Simulation summary

compound; case; functional; remark; result
SiH2I2(ads) → SiH2I(ads) + I(ads) on acac-precovered (1.9 nm⁻²) Ni/Si-terminated NiSi(111); 1.54 nm² cell, acac: acetylacetonate; rev-vdW-DF2; not checked against measurements; energy change of the surface reaction, each species adsorbed on its own -1.31 eV
*SiHOCH(CH3)2 → *SiOCH(CH3)2 + *H on the Si/Ti-terminated Ti5Si3(0001) facet; -; rev-vdW-DF2; "not checked against measurements; the program warned about an electronic state"; energy change of the surface reaction, each species adsorbed on its own -0.59 eV
the reaction Cu(P(CH3)3)(Cp)* → Cu(cyclo[CCHCHCHCH])(P(CH3)3)* + H* on Al/Cu-terminated η2-CuAl(001) (axes b < c < a); -; r2SCAN+rVV10//rev-vdW-DF2; this method puts whole depositions too far uphill; energy change of the surface reaction, each species adsorbed on its own -0.40 eV
H atom transfer from adsorbed HCO to the Si-terminated Mo5Si3(110) surface, leaving CO*; -; RPBE//rev-vdW-DF2; not checked against measurements; energy change of the surface reaction, each species adsorbed on its own -0.91 eV
the reaction AlH2(CH2CHCH2)* → AlH(CH2CHCH2)* + H* on Al-terminated NiAl(100); -; r2SCAN+rVV10//rev-vdW-DF2; this method puts whole depositions too far uphill; energy change of the surface reaction, each species adsorbed on its own 0.04 eV
reaction Ru(dmbd)(CO)3* → Ru(CH3C(CH2)C(CH2)CH2)(CO)3* + H* on Ru(10-15); dmbd: 2,3-dimethylbutadiene; RPBE//rev-vdW-DF2; this method puts whole depositions too far uphill; energy change of the surface reaction, each species adsorbed on its own 0.19 eV
elementary step CH2OH* → CH2* + OH* over silicon-terminated ZrSi2(021) indexed with c < a < b; -; optB88-vdW//rev-vdW-DF2; not checked against measurements; energy change of the surface reaction, each species adsorbed on its own -1.28 eV
(110) surface of germanium with every outermost atom terminated by a single hydrogen atom; etch step (*Ge)(*GeH)2GeH + H(g) → Ge-H-Ge, with the radical bridging the two atoms whose bond has parted (H• breaking the Ge-Ge chain bond), cell area 1.36 nm²; RPBE//r2SCAN+rVV10; "not checked against measurements; the product isn't quite the equation's"; relative energy of the product at the best site found (separated reactants as zero) -0.46 eV
surface reaction cyclo[C(CH3)(SiCl2)CHCHCHCH]* → (MeCp)* + SiCl2* over Si-terminated HfSi(210), axis setting b < c < a; -; RPBE//rev-vdW-DF2; not checked against measurements; energy change of the surface reaction, each species adsorbed on its own -0.79 eV
Mo(NH3)I2* → MoI2* + NH3* on the Mo/N-terminated β-Mo2N(001) surface; -; r2SCAN+rVV10//rev-vdW-DF2; "this method puts whole depositions too far uphill; the program warned about an electronic state"; energy change of the surface reaction, each species adsorbed on its own -0.08 eV
reaction Cu(P(CH3)3)(acac)* → Cu(CH3C(O)CHC(CH2)O)(P(CH3)3)* + H* on Al/Cu-terminated θ-CuAl2(101); acac: acetylacetonate; optB88-vdW//rev-vdW-DF2; this method puts whole depositions too far uphill; energy change of the surface reaction, each species adsorbed on its own -0.14 eV
splitting of Zn(C2H5)2* into co-products Zn(C2H5)* and C2H5* on the (110) face of tungsten; -; r2SCAN+rVV10//rev-vdW-DF2; this method puts whole depositions too far uphill; energy change of the surface reaction, each species adsorbed on its own -0.89 eV
the reaction AlH(CH3)2* → Al(CH3)2* + H* on Al-terminated Al3Ti(110) precovered with 10.0 Cl per nm²; 1.4 nm² cell; RPBE//rev-vdW-DF2; "this method puts whole depositions too far uphill; the surface itself rearranges; an adsorbed state may be short-lived; the layer rearranges into a lower form than its reference; the layer has a lower arrangement that the search missed; may include a further rebuilding of the surface"; energy change of the surface reaction, each species adsorbed on its own -0.77 eV
reaction of adsorbed hfac with adsorbed N2H4 to give adsorbed Hhfac and adsorbed NH2NH on Rh(100); Hhfac: hexafluoroacetylacetone (enol), hfac: hexafluoroacetylacetonate; rev-vdW-DF2; not checked against measurements; energy change of the surface reaction, each species adsorbed on its own -0.39 eV
elementary step Al(N(CH3)2)2F* → Al(N(CH3)2)2* + F* over the Al–Ru-terminated (110) surface of RuAl; -; rev-vdW-DF2; this method puts whole depositions too far uphill; energy change of the surface reaction, each species adsorbed on its own 1.07 eV
reaction Ti(CH3)2Cp2* + H* → Ti(CH3)2(Cp)* + CpH* on Si-terminated C49-TiSi2(021) (axes a < c < b); -; rev-vdW-DF2; this method puts whole depositions too far uphill; energy change of the surface reaction, each species adsorbed on its own -0.06 eV
reaction Si3H8* → SiH3SiH2* + SiH3* on Co/Si-terminated CoSi(100) precovered with 3.2 Me-amd per nm²; 1.56 nm² cell, Me-amd: N,N'-dimethylacetamidinate; optB88-vdW//rev-vdW-DF2; "not checked against measurements; it may split as it lands; the layer has a lower arrangement that the search missed"; energy change of the surface reaction, each species adsorbed on its own -0.42 eV
a-La2Hf2O7; reaction Hf-O + NH3 → Hf-NH2 + H-O of one molecule with one Hf-O bond, at one 1.99 Å bond picked for a low product, with the attacked Hf bonded to 5 O, and the leaving O to 2 Hf and 2 La at angles of 95°, 124° and 127° to the bond; rev-vdW-DF2 on r2SCAN+rVV10 geometries; "the same calculation in r2SCAN+rVV10 missed its lab check on reaction energies; a learned potential made the glass; other bonds change too; the search is unsure in glasses with a metal; the attacked bond doesn't fully break"; ΔE_rxn (vs. free molecule + empty glass, negative = favourable) 0.23 eV
α-quartz SiO2(10-10) with 7.6 vicinal silanols per nm²; "etch step (*O)SiF3 + HF(g) → *OH + SiF4(g) (HF breaking the last Si-O back bond, with a neighbouring group of the surface as the proton's relay; once the site has reacted with 2 HF), 1.31 nm² cell"; HSE06-D3(BJ)//r2SCAN+rVV10 with a ωB97M-V cluster correction; "not checked against measurements; other bonds change too"; "ΔE_rxn with reactants and products at infinite separation 0.02 eV; relative energy of the adsorbed product state (separated reactants = 0) -0.31 eV"
unpassivated clean InN(11-20) surface; "reaction GaCl3(g) → GaCl2* + Cl* (dissociative adsorption; GaCl2 goes to the In atom and Cl to the N atom) at two bonded surface atoms (bare In and bare N), 1.40 nm² supercell"; RPBE//r2SCAN+rVV10; "not checked against measurements; other bonds change too"; reaction energy ΔE, separated reactants → product -0.43 eV
silicon (001)-2x1 passivated with hydrogen except at the sites involved; "reaction C3H7* → H* + C3H6(g) (β-hydride elimination; the group's β H atom goes to the Si atom that bore the alkyl) at the two atoms of one dimer (Si-C3H7 and Si-H), cell area 2.36 nm²"; rev-vdW-DF2//r2SCAN+rVV10; not checked against measurements; "ΔE_rxn (to separated products) 1.48 eV; reaction energy to the bound products, pre-desorption 1.29 eV; energy required to desorb the gaseous product 0.19 eV"
chlorinated α-Al2O3(0001), with 5.1 terminal Cl and 5.1 bridging OH per nm²; reaction O-H* + Ti(OiPr)4 → O-Ti(OiPr)3* + iPrOH (first ligand exchange), 1.37 nm² supercell; ωB97M-V//r2SCAN+rVV10; not checked against measurements; "energy of the separated products relative to the separated reactants -0.58 eV; reaction energy for the lowest-energy site found, between separated reactants and separated products -0.72 eV; energy change from separated reactants to products still adsorbed on the surface -1.03 eV; ΔE_des of the gaseous product 0.44 eV"
H-loss step CH2NH* → CH2N* + H* on the ScSi(010) slab (Sc/Si-terminated, bulk cell edges c < a < b); -; optB88-vdW//rev-vdW-DF2; not checked against measurements; energy change of the surface reaction, each species adsorbed on its own -0.24 eV
a-TeO2; reaction Te-O + H2O → Te-OH + H-O of one molecule with one Te-O bond, for one representative 1.86 Å Te–O bond, attacked Te coordinated by 4 O, leaving O by 2 Te, Te–O–Te angle 156°; rev-vdW-DF2 on r2SCAN+rVV10 geometries; "the same calculation in r2SCAN+rVV10 missed its lab check on reaction energies; a learned potential made the glass"; ΔE_rxn (vs. free molecule + empty glass, negative = favourable) 0.23 eV